Computed values

YbCs₂Cl₄ (I4/mmm, no. 139), -0.75% biaxial strain in the (001) plane by DFT-HSE06 → lowest optical phonon frequency at Γ (imaginary shown as negative) 33.00 cm^-1
AgBa2ReO6 (Fm-3m) by MACE-MPA-0+D3(BJ) (machine-learned potential) → lowest optical phonon frequency at Γ (imaginary shown as negative) -140.6 cm^-1
Co₃VS₄ (P4̄3m, no. 215), on the lattice of VCo3Se4 by DFT (LDA) → lowest optical phonon frequency at Γ (imaginary shown as negative) 130.3 cm^-1
α-GaAgO₂ (R3̄m, no. 166) by DFT-PBEsol → lowest optical phonon frequency at Γ (imaginary shown as negative) 83.86 cm^-1